First-principles data

We ran DFT-HSE06 on the (001) surface of Ag2HgSnSe2S2 (C2) (ending in half a plane of Hg over Se, from the bulk band edges) and found that its VBM depth below vacuum is 5.84 eV.

We ran DFT-HSE06 on the (010) surface of KVO3 (Pbcm) (ending in O over K, from the bulk band edges) and found that its VBM depth below vacuum is 7.84 eV.

We ran r²SCAN+rVV10 on the (001) Hg₂Cd₃SeS₄ surface (#119) (outermost layer half a layer of Hg, subsurface Se, from the bulk band edges) and found that its VBM depth below vacuum is 5.49 eV.

When the (110) BaSi₆N₈ surface (#44) (outermost layer half a layer of Ba, subsurface N, from the bulk band edges) is calculated with DFT-HSE06, the VBM depth below vacuum is 4.64 eV.

When the (100) surface of BaSrSn (Pnma) (ending in Ba over Sr, from the bulk band edges) is calculated with DFT-HSE06, the VBM depth below vacuum is 2.10 eV.

When the (101) FeSnF₄ surface (#2) (outermost layer half a layer of Fe, subsurface F, from the bulk band edges) is calculated with DFT-HSE06, the VBM depth below vacuum is 5.16 eV.

We ran r²SCAN+U on the (110) Mg₂V₃O₈ surface (#12) (outermost layer O, subsurface O and MgV, from the bulk band edges) and found that its VBM depth below vacuum is 5.85 eV.

We ran r²SCAN+rVV10 on the (001) monoclinic MnSb₂S₄ surface (#12) (outermost layer S, subsurface Sb, from the bulk band edges) and found that its VBM depth below vacuum is 4.82 eV.

When the (010) surface of Na2ZnS2 (Ibam) (ending in Na over S, from the bulk band edges) is calculated with DFT-HSE06, the VBM depth below vacuum is 5.39 eV.

When the (11-1) surface of Ag2Ga2Te3S (C2) (ending in S over Ga, from the bulk band edges) is calculated with r²SCAN+rVV10, the VBM depth below vacuum is 5.39 eV.

We ran DFT-r2SCAN on the (210) surface of InAl3As4 (P-43m) (ending in half a plane of InAl over As, from the bulk band edges) and found that its VBM depth below vacuum is 5.49 eV.

We ran DFT-r2SCAN on the (101̄) Ca₃Fe₃N₅ surface (#2) (outermost layer Ca, subsurface Fe, from the bulk band edges) and found that its VBM depth below vacuum is 2.47 eV.

When the (011) SrIn₂Se₄ surface (#70) (outermost layer 4 Se, subsurface In, In and Sr, from the bulk band edges) is calculated with r²SCAN+rVV10, the VBM depth below vacuum is 6.28 eV.

When the (0001) La₂MgVO₆ surface (#148) (outermost layer Mg, subsurface LaO₃, from the bulk band edges) is calculated with DFT-HSE06, the VBM depth below vacuum is 3.10 eV.

When the (010) Ba₅Cd₂Sb₄O₂ surface (#12) (outermost layer Ba₅Cd₂Sb₄O₂, subsurface Ba₅Cd₂Sb₄O₂, from the bulk band edges) is calculated with r²SCAN+rVV10, the VBM depth below vacuum is 3.15 eV.

We ran DFT-HSE06 on the (010) SnS surface (#36) (outermost layer Sn, subsurface S, from the bulk band edges) and found that its VBM depth below vacuum is 4.80 eV. Experimentally, SnS (Pnma) has an ionisation energy of 4.71 eV (single crystal, 300 K, XPS).